Calculated properties

Crystal & Space group & System & Method & Result & measured \\
\hline
monoclinic MgPbSn$_4$Se$_6$ & P2/m & neutral Se vacancy (site 2 of 4), 24-atom supercell & DFT-HSE06 & calculated width of the largest electronic gap close to E$_F$ 0.456 eV; calculated electronic gap between occupied and empty levels 0.456 eV & - \\
tetragonal Mg$_2$SiTe$_4$ & I$\bar{4}$2m & - & GW (G0W0@r2SCAN) & calculated width of the largest electronic gap close to E$_F$ 2.742 eV; calculated electronic gap between occupied and empty levels 2.742 eV & - \\
Cd3ZnSe4 & Amm2 & Sb substituting for Cd (site 2 of 2), 1 in 12 & DFT-HSE06 & calculated width of the largest electronic gap close to E$_F$ 1.526 eV; calculated electronic gap between occupied and empty levels 0.000 eV & - \\
orthorhombic Rb$_2$Mg$_3$GeP$_4$ & C222 & Si at the P position, 1 of 16 replaced & DFT-r2SCAN & calculated width of the largest electronic gap close to E$_F$ 0.538 eV; calculated electronic gap between occupied and empty levels 0.538 eV & - \\
hexagonal Mg$_3$BN$_3$ & P6$_3$/mmc & - & DSH & calculated width of the largest electronic gap close to E$_F$ 3.495 eV; calculated electronic gap between occupied and empty levels 3.495 eV & - \\
rhombohedral RaB$_2$PbO$_6$ & R$\bar{3}$ & - & DFT-r2SCAN & calculated width of the largest electronic gap close to E$_F$ 2.402 eV; calculated electronic gap between occupied and empty levels 2.402 eV & - \\
alpha-cristobalite SiO$_2$ & P4$_1$2$_1$2 & Au at the Si position, dopant: Au, 12.5% & RS-DDH & calculated width of the largest electronic gap close to E$_F$ 3.502 eV; calculated electronic gap between occupied and empty levels 3.130 eV; M$_{tot}$ per cell 1 μ_B; highest spin magnetic moment among all atomic sites 0.336 μ_B & undoped SiO2 (amorphous): band gap = 8.9 eV (approximate) \\
ScVO3 & Pnma & - & GAM & calculated width of the largest electronic gap close to E$_F$ 0.590 eV; calculated electronic gap between occupied and empty levels 0.000 eV & - \\